Calculated properties

crystal, symmetry, system, functional, remark, ΔEf [eV/atom]
HfTaSnSe6, Cm, "sheet, 1 layer", optB88-vdW, doubtful: it includes the strain energy of another functional's geometry, -0.72
Co5Cu7, "Cmmm, #65", -, DFT-HSE06, doubtful: it includes the strain energy of another functional's geometry, 0.02